DFT results

We ran PET-OMat-S (machine-learned potential) on Ga$_{5}$Sb$_{3}$Bi$_{2}$ (R3m, rhombohedral) (remark: without LO-TO splitting) and found that its highest zone-center phonon is 204 cm⁻¹.
When HgMg$_{3}$S$_{3}$Se (P3m1, trigonal) is calculated with MACE-MPA-0 (machine-learned potential) (remark: without LO-TO splitting), the highest zone-center phonon is 362 cm⁻¹.
We ran PBEsol on LiInSe$_{2}$ (P$\bar{4}$m2, tetragonal) (remark: without LO-TO splitting) and found that its highest zone-center phonon is 357 cm⁻¹.
When c-Zr$_{3}$N$_{4}$ (I$\bar{4}$3d, cubic) is calculated with MACE-MPA-0 (machine-learned potential) (remark: without LO-TO splitting), the highest zone-center phonon is 599 cm⁻¹.
We ran PET-OMAD-S (machine-learned potential) on Cd$_{4}$SSe$_{2}$Te (P3m1, trigonal) ((0001) in-plane biaxial strain of -1%) (remark: without LO-TO splitting) and found that its highest zone-center phonon is 269 cm⁻¹.
We ran PBEsol on PbFeO$_{2}$ (P4/mmm, tetragonal) (remark: without LO-TO splitting) and found that its highest zone-center phonon is 286 cm⁻¹.
When ReO3-type WO$_{3}$ (+1.2% uniaxial strain parallel to [111]) is calculated with r2SCAN (remark: without LO-TO splitting), the highest zone-center phonon is 598 cm⁻¹.
We ran PET-OMAD-S+D3(BJ) (machine-learned potential) on In$_{2}$GaP$_{2}$As (Imm2, orthorhombic) (remark: without LO-TO splitting) and found that its highest zone-center phonon is 364 cm⁻¹.